Computed values

We ran phonons alone in r²SCAN, at 300 K on Cu4 Ni1 Zn4 [I4/mmm] (spin-orbit: if heavy) and found that its phonon-limited resistivity at 300 K in r2SCAN, with any correction for spin-orbit coupling is 4.98 μΩ cm and its mean free path of electrons at 300 K in r2SCAN, with any correction for spin-orbit coupling is 15.6 nm.
When Pt1 Sc2 Zn1 [Fm-3m] (spin-orbit: if heavy) is calculated with the Boltzmann equation for a metal (on r²SCAN's electron-phonon coupling, with PBEsol's spin-orbit correction), the phonon-limited resistivity at 300 K in r2SCAN, with any correction for spin-orbit coupling is 33.76 μΩ cm, the phonon-limited resistivity at 300 K along the best direction in r2SCAN, with any correction for spin-orbit coupling is 33.76 μΩ cm, the ratio of the highest to the lowest resistivity by direction in r2SCAN, with any correction for spin-orbit coupling is 1.00, the mean free path of electrons at 300 K in r2SCAN, with any correction for spin-orbit coupling is 4.6 nm, the Drude lifetime of the electrons at 300 K is 8.5 fs and the resistivity at 300 K of a square wire 8 nm wide in r2SCAN, with any correction for spin-orbit coupling is 46.2 μΩ cm.
We ran the Boltzmann equation for a metal (on r²SCAN's electron-phonon coupling, with PBEsol's spin-orbit correction) on Mo3 P2 Te2 [R3m] (spin-orbit: if heavy) and found that its phonon-limited resistivity at 300 K in r2SCAN, with any correction for spin-orbit coupling is 39.99 μΩ cm, its phonon-limited resistivity at 300 K along the best direction is 26.80 μΩ cm, its ratio of the highest to the lowest resistivity by direction is 93.25, its mean free path of electrons at 300 K in r2SCAN, with any correction for spin-orbit coupling is 7.0 nm, its Drude lifetime of the electrons at 300 K in r2SCAN, with any correction for spin-orbit coupling is 16.1 fs and its resistivity at 300 K of a square wire 8 nm wide in r2SCAN, with any correction for spin-orbit coupling is 40.6 μΩ cm.
When As1 Ba1 Sn1 Zn1 [I4/mmm] (spin-orbit: if heavy) is calculated with the Boltzmann equation for a metal (on r²SCAN's electron-phonon coupling, with PBEsol's spin-orbit correction), the phonon-limited resistivity at 300 K in r2SCAN, with any correction for spin-orbit coupling is 36.34 μΩ cm, the phonon-limited resistivity at 300 K along the best direction is 24.39 μΩ cm, the ratio of the highest to the lowest resistivity by direction is 72.98, the mean free path of electrons at 300 K in r2SCAN, with any correction for spin-orbit coupling is 7.2 nm, the Drude lifetime of the electrons at 300 K in r2SCAN, with any correction for spin-orbit coupling is 6.8 fs and the resistivity at 300 K of a square wire 8 nm wide in r2SCAN, with any correction for spin-orbit coupling is 41.5 μΩ cm.
We ran the Boltzmann equation for a metal (on r²SCAN's electron-phonon coupling, with PBEsol's spin-orbit correction) on Nb1 Re2 Ta2 [I4/mmm] (spin-orbit: if heavy) and found that its phonon-limited resistivity at 300 K in r2SCAN, with any correction for spin-orbit coupling is 4.65 μΩ cm, its phonon-limited resistivity at 300 K along the best direction is 3.92 μΩ cm, its ratio of the highest to the lowest resistivity by direction is 1.90, its mean free path of electrons at 300 K in r2SCAN, with any correction for spin-orbit coupling is 38.6 nm, its Drude lifetime of the electrons at 300 K in r2SCAN, with any correction for spin-orbit coupling is 44.3 fs and its resistivity at 300 K of a square wire 8 nm wide in r2SCAN, with any correction for spin-orbit coupling is 23.9 μΩ cm.
We ran the Boltzmann equation for a metal (on r²SCAN's electron-phonon coupling, with PBEsol's spin-orbit correction) on AlB2-type HfB2 [P6/mmm] (spin-orbit: if heavy) and found that its phonon-limited resistivity at 300 K in r2SCAN, with any correction for spin-orbit coupling is 5.58 μΩ cm, its phonon-limited resistivity at 300 K along the best direction in r2SCAN, with any correction for spin-orbit coupling is 5.28 μΩ cm, its ratio of the highest to the lowest resistivity by direction in r2SCAN, with any correction for spin-orbit coupling is 1.19, its mean free path of electrons at 300 K in r2SCAN, with any correction for spin-orbit coupling is 43.8 nm, its Drude lifetime of the electrons at 300 K in r2SCAN, with any correction for spin-orbit coupling is 41.0 fs and its resistivity at 300 K of a square wire 8 nm wide in r2SCAN, with any correction for spin-orbit coupling is 28.9 μΩ cm.
When B1 Si1 V1 [Cmcm] (spin-orbit: if heavy) is calculated with phonons alone in r²SCAN, at 300 K, the phonon-limited resistivity at 300 K in r2SCAN, with any correction for spin-orbit coupling is 12.69 μΩ cm and the mean free path of electrons at 300 K in r2SCAN, with any correction for spin-orbit coupling is 19.3 nm.
We ran phonons alone in r²SCAN, at 300 K on tr3-CaSi2 (spin-orbit: if heavy) and found that its phonon-limited resistivity at 300 K in r2SCAN, with any correction for spin-orbit coupling is 40.81 μΩ cm and its mean free path of electrons at 300 K in r2SCAN, with any correction for spin-orbit coupling is 14.8 nm.
We ran phonons alone in r²SCAN, at 300 K on Cu1 Ni1 P4 [P2/m] (spin-orbit: if heavy) and found that its phonon-limited resistivity at 300 K in r2SCAN, with any correction for spin-orbit coupling is 12.31 μΩ cm and its mean free path of electrons at 300 K in r2SCAN, with any correction for spin-orbit coupling is 13.1 nm.
We ran phonons alone in r²SCAN, at 300 K on N4 Nb2 Ti3 [P-3m1] (spin-orbit: if heavy) and found that its phonon-limited resistivity at 300 K in r2SCAN, with any correction for spin-orbit coupling is 31.66 μΩ cm and its mean free path of electrons at 300 K in r2SCAN, with any correction for spin-orbit coupling is 3.5 nm.
When Ge1 N1 Ti3 [Cmcm] (spin-orbit: if heavy) is calculated with phonons alone in r²SCAN, at 300 K, the phonon-limited resistivity at 300 K in r2SCAN, with any correction for spin-orbit coupling is 30.74 μΩ cm and the mean free path of electrons at 300 K in r2SCAN, with any correction for spin-orbit coupling is 5.7 nm.
We ran phonons alone in r²SCAN, at 300 K on NbMo4Ge10 [I4/mmm] (spin-orbit: if heavy) and found that its phonon-limited resistivity at 300 K in r2SCAN, with any correction for spin-orbit coupling is 28.35 μΩ cm and its mean free path of electrons at 300 K in r2SCAN, with any correction for spin-orbit coupling is 15.6 nm.
We ran phonons alone in r²SCAN, at 300 K on As1 Cu1 La2 Si1 [P6_3/mmc] (spin-orbit: if heavy) and found that its phonon-limited resistivity at 300 K in r2SCAN, with any correction for spin-orbit coupling is 96.12 μΩ cm and its mean free path of electrons at 300 K in r2SCAN, with any correction for spin-orbit coupling is 5.6 nm.
We ran phonons alone in r²SCAN, at 300 K on Ni1 P2 [Pnnm] (spin-orbit: if heavy) and found that its phonon-limited resistivity at 300 K in r2SCAN, with any correction for spin-orbit coupling is 17.79 μΩ cm and its mean free path of electrons at 300 K in r2SCAN, with any correction for spin-orbit coupling is 27.2 nm.
When Zr3N2 [R-3m] (spin-orbit: if heavy) is calculated with phonons alone in r²SCAN, at 300 K, the phonon-limited resistivity at 300 K in r2SCAN, with any correction for spin-orbit coupling is 58.56 μΩ cm and the mean free path of electrons at 300 K in r2SCAN, with any correction for spin-orbit coupling is 4.5 nm.
When O3 Os1 [Pm-3m] (spin-orbit: if heavy) is calculated with the Boltzmann equation for a metal (on r²SCAN's electron-phonon coupling, with PBEsol's spin-orbit correction), the phonon-limited resistivity at 300 K in r2SCAN, with any correction for spin-orbit coupling is 5.75 μΩ cm, the phonon-limited resistivity at 300 K along the best direction in r2SCAN, with any correction for spin-orbit coupling is 5.75 μΩ cm, the ratio of the highest to the lowest resistivity by direction in r2SCAN, with any correction for spin-orbit coupling is 1.00, the mean free path of electrons at 300 K in r2SCAN, with any correction for spin-orbit coupling is 17.2 nm, the Drude lifetime of the electrons at 300 K in r2SCAN, with any correction for spin-orbit coupling is 23.2 fs and the resistivity at 300 K of a square wire 8 nm wide in r2SCAN, with any correction for spin-orbit coupling is 11.0 μΩ cm.
We ran the Boltzmann equation for a metal (on r²SCAN's electron-phonon coupling, with PBEsol's spin-orbit correction) on ZrSiTe [P4/nmm] (spin-orbit: if heavy) and found that its phonon-limited resistivity at 300 K in r2SCAN, with any correction for spin-orbit coupling is 25.66 μΩ cm, its phonon-limited resistivity at 300 K along the best direction is 17.80 μΩ cm, its ratio of the highest to the lowest resistivity by direction is 12.45, its mean free path of electrons at 300 K in r2SCAN, with any correction for spin-orbit coupling is 13.8 nm, its Drude lifetime of the electrons at 300 K in r2SCAN, with any correction for spin-orbit coupling is 22.1 fs and its resistivity at 300 K of a square wire 8 nm wide in r2SCAN, with any correction for spin-orbit coupling is 43.2 μΩ cm.
We ran the Boltzmann equation for a metal (on r²SCAN's electron-phonon coupling, with PBEsol's spin-orbit correction) on K1 Sc2 Te3 [P-3m1] (spin-orbit: if heavy) and found that its phonon-limited resistivity at 300 K in r2SCAN, with any correction for spin-orbit coupling is 76.38 μΩ cm, its phonon-limited resistivity at 300 K along the best direction is 52.45 μΩ cm, its ratio of the highest to the lowest resistivity by direction is 16.68, its mean free path of electrons at 300 K in r2SCAN, with any correction for spin-orbit coupling is 4.7 nm, its Drude lifetime of the electrons at 300 K in r2SCAN, with any correction for spin-orbit coupling is 10.5 fs and its resistivity at 300 K of a square wire 8 nm wide in r2SCAN, with any correction for spin-orbit coupling is 72.0 μΩ cm.
When Hf1 N2 Sc1 [I4_1/amd] (spin-orbit: if heavy) is calculated with the Boltzmann equation for a metal (on r²SCAN's electron-phonon coupling, with PBEsol's spin-orbit correction), the phonon-limited resistivity at 300 K in r2SCAN, with any correction for spin-orbit coupling is 11.32 μΩ cm, the phonon-limited resistivity at 300 K along the best direction in r2SCAN, with any correction for spin-orbit coupling is 10.72 μΩ cm, the ratio of the highest to the lowest resistivity by direction in r2SCAN, with any correction for spin-orbit coupling is 1.19, the mean free path of electrons at 300 K in r2SCAN, with any correction for spin-orbit coupling is 9.6 nm, the Drude lifetime of the electrons at 300 K in r2SCAN, with any correction for spin-orbit coupling is 9.5 fs and the resistivity at 300 K of a square wire 8 nm wide in r2SCAN, with any correction for spin-orbit coupling is 19.9 μΩ cm.
When Hf1 Pd6 Y1 [Fm-3m] (spin-orbit: if heavy) is calculated with the Boltzmann equation for a metal (on r²SCAN's electron-phonon coupling, with PBEsol's spin-orbit correction), the phonon-limited resistivity at 300 K in r2SCAN, with any correction for spin-orbit coupling is 5.36 μΩ cm, the phonon-limited resistivity at 300 K along the best direction in r2SCAN, with any correction for spin-orbit coupling is 5.36 μΩ cm, the ratio of the highest to the lowest resistivity by direction in r2SCAN, with any correction for spin-orbit coupling is 1.00, the mean free path of electrons at 300 K in r2SCAN, with any correction for spin-orbit coupling is 50.0 nm, the Drude lifetime of the electrons at 300 K is 56.5 fs and the resistivity at 300 K of a square wire 8 nm wide in r2SCAN, with any correction for spin-orbit coupling is 18.2 μΩ cm.
We ran the Boltzmann equation for a metal (on r²SCAN's electron-phonon coupling, with PBEsol's spin-orbit correction) on Hf2 N3 Sc1 [P-3m1] (spin-orbit: if heavy) and found that its phonon-limited resistivity at 300 K in r2SCAN, with any correction for spin-orbit coupling is 15.09 μΩ cm, its phonon-limited resistivity at 300 K along the best direction in r2SCAN, with any correction for spin-orbit coupling is 14.48 μΩ cm, its ratio of the highest to the lowest resistivity by direction in r2SCAN, with any correction for spin-orbit coupling is 1.14, its mean free path of electrons at 300 K in r2SCAN, with any correction for spin-orbit coupling is 6.7 nm, its Drude lifetime of the electrons at 300 K in r2SCAN, with any correction for spin-orbit coupling is 6.5 fs and its resistivity at 300 K of a square wire 8 nm wide in r2SCAN, with any correction for spin-orbit coupling is 24.9 μΩ cm.
When In1 Ir2 Pt1 Sn2 [Amm2] (spin-orbit: if heavy) is calculated with the Boltzmann equation for a metal (on r²SCAN's electron-phonon coupling, with PBEsol's spin-orbit correction), the phonon-limited resistivity at 300 K in r2SCAN, with any correction for spin-orbit coupling is 11.48 μΩ cm, the phonon-limited resistivity at 300 K along the best direction is 4.37 μΩ cm, the ratio of the highest to the lowest resistivity by direction is 15.54, the mean free path of electrons at 300 K in r2SCAN, with any correction for spin-orbit coupling is 13.5 nm, the Drude lifetime of the electrons at 300 K in r2SCAN, with any correction for spin-orbit coupling is 14.9 fs and the resistivity at 300 K of a square wire 8 nm wide in r2SCAN, with any correction for spin-orbit coupling is 6.8 μΩ cm.
When YB2C [Pbam] (spin-orbit: if heavy) is calculated with phonons alone in r²SCAN, at 300 K, the phonon-limited resistivity at 300 K in r2SCAN, with any correction for spin-orbit coupling is 29.18 μΩ cm and the mean free path of electrons at 300 K in r2SCAN, with any correction for spin-orbit coupling is 8.0 nm.
When Be1 Ni3 Zn2 [P4/mmm] (spin-orbit: if heavy) is calculated with phonons alone in r²SCAN, at 300 K, the phonon-limited resistivity at 300 K in r2SCAN, with any correction for spin-orbit coupling is 4.25 μΩ cm and the mean free path of electrons at 300 K in r2SCAN, with any correction for spin-orbit coupling is 26.1 nm.
We ran phonons alone in r²SCAN, at 300 K on Li2 Pd1 [R-3m] (spin-orbit: if heavy) and found that its phonon-limited resistivity at 300 K in r2SCAN, with any correction for spin-orbit coupling is 4.20 μΩ cm and its mean free path of electrons at 300 K in r2SCAN, with any correction for spin-orbit coupling is 27.4 nm.
When Sc3CoGa2Al9 [P4/mmm] (spin-orbit: if heavy) is calculated with phonons alone in r²SCAN, at 300 K, the phonon-limited resistivity at 300 K in r2SCAN, with any correction for spin-orbit coupling is 14.35 μΩ cm and the mean free path of electrons at 300 K in r2SCAN, with any correction for spin-orbit coupling is 13.5 nm.
We ran the Boltzmann equation for a metal (on r²SCAN's electron-phonon coupling, with PBEsol's spin-orbit correction) on ordered ScHf0.5Ti0.5N2 [R-3m] (spin-orbit: if heavy) and found that its phonon-limited resistivity at 300 K in r2SCAN, with any correction for spin-orbit coupling is 18.07 μΩ cm, its phonon-limited resistivity at 300 K along the best direction in r2SCAN, with any correction for spin-orbit coupling is 17.46 μΩ cm, its ratio of the highest to the lowest resistivity by direction in r2SCAN, with any correction for spin-orbit coupling is 1.11, its mean free path of electrons at 300 K in r2SCAN, with any correction for spin-orbit coupling is 7.1 nm, its Drude lifetime of the electrons at 300 K in r2SCAN, with any correction for spin-orbit coupling is 9.3 fs and its resistivity at 300 K of a square wire 8 nm wide in r2SCAN, with any correction for spin-orbit coupling is 31.0 μΩ cm.
When Pt4 Se4 Te1 [P-3m1] (spin-orbit: if heavy) is calculated with the Boltzmann equation for a metal (on r²SCAN's electron-phonon coupling, with PBEsol's spin-orbit correction), the phonon-limited resistivity at 300 K in r2SCAN, with any correction for spin-orbit coupling is 52.68 μΩ cm, the phonon-limited resistivity at 300 K along the best direction is 42.47 μΩ cm, the ratio of the highest to the lowest resistivity by direction is 2.39, the mean free path of electrons at 300 K in r2SCAN, with any correction for spin-orbit coupling is 3.0 nm, the Drude lifetime of the electrons at 300 K in r2SCAN, with any correction for spin-orbit coupling is 6.3 fs and the resistivity at 300 K of a square wire 8 nm wide in r2SCAN, with any correction for spin-orbit coupling is 54.4 μΩ cm.
When As1 Sc2 Se1 [R-3m] (spin-orbit: if heavy) is calculated with phonons alone in r²SCAN, at 300 K, the phonon-limited resistivity at 300 K in r2SCAN, with any correction for spin-orbit coupling is 18.94 μΩ cm and the mean free path of electrons at 300 K in r2SCAN, with any correction for spin-orbit coupling is 8.2 nm.
We ran phonons alone in r²SCAN, at 300 K on Zr2InC MAX phase (spin-orbit: if heavy) and found that its phonon-limited resistivity at 300 K in r2SCAN, with any correction for spin-orbit coupling is 15.24 μΩ cm and its mean free path of electrons at 300 K in r2SCAN, with any correction for spin-orbit coupling is 14.1 nm.
We ran the Boltzmann equation for a metal (on r²SCAN's electron-phonon coupling, with PBEsol's spin-orbit correction) on Ni1 Te1 [R3m] (spin-orbit: if heavy) and found that its phonon-limited resistivity at 300 K in r2SCAN, with any correction for spin-orbit coupling is 25.46 μΩ cm, its phonon-limited resistivity at 300 K along the best direction in r2SCAN, with any correction for spin-orbit coupling is 13.40 μΩ cm, its ratio of the highest to the lowest resistivity by direction in r2SCAN, with any correction for spin-orbit coupling is 3.45, its mean free path of electrons at 300 K in r2SCAN, with any correction for spin-orbit coupling is 7.2 nm, its Drude lifetime of the electrons at 300 K is 14.7 fs and its resistivity at 300 K of a square wire 8 nm wide in r2SCAN, with any correction for spin-orbit coupling is 21.5 μΩ cm.
We ran the Boltzmann equation for a metal (on r²SCAN's electron-phonon coupling, with PBEsol's spin-orbit correction) on Ir4ZnAl3 [Im-3m] (spin-orbit: if heavy) and found that its phonon-limited resistivity at 300 K in r2SCAN, with any correction for spin-orbit coupling is 2.82 μΩ cm, its phonon-limited resistivity at 300 K along the best direction in r2SCAN, with any correction for spin-orbit coupling is 2.82 μΩ cm, its ratio of the highest to the lowest resistivity by direction in r2SCAN, with any correction for spin-orbit coupling is 1.00, its mean free path of electrons at 300 K in r2SCAN, with any correction for spin-orbit coupling is 64.7 nm, its Drude lifetime of the electrons at 300 K is 60.6 fs and its resistivity at 300 K of a square wire 8 nm wide in r2SCAN, with any correction for spin-orbit coupling is 24.7 μΩ cm.